Compound, Symmetry, Case, Functional, Formation energy [eV/atom]
TiTe0.476Se1.524, "P-3m1, no. 164", disordered solid solution, r2SCAN+rVV10, -1.18
O12W2Y5, "C2/m, no. 12", -, r2SCAN+U, -3.38
Ni0.25Zn0.75TiO3, "R-3, no. 148", disordered solid solution, r2SCAN+U, -2.62
La0.125Y0.875VO3, Pnma, random alloy, r2SCAN+U, -3.28
ZnAl2S4, Fd-3m, -, r²SCAN, -1.20
YNb0.9Ta0.1O4, "C2/c, no. 15", disordered solid solution, r²SCAN, -3.47
PtTe4V, "C2/m, no. 12", -, r2SCAN+rVV10, -0.39
Al0.631Ga0.369P, "F-43m, no. 216", disordered solid solution, r²SCAN, -0.66
Ca2Ni0.25Co0.75WO6, P21/c, random alloy, r2SCAN+U, -2.63
Nb0.5Ta0.5B2, "P6/mmm, no. 191", disordered solid solution, r²SCAN, -0.72
stannite-type Cu2HgSiTe4, -, -, r2SCAN+rVV10, -0.13
V1.5Ru0.5O5, Pmmn, random alloy, r2SCAN+rVV10, -2.06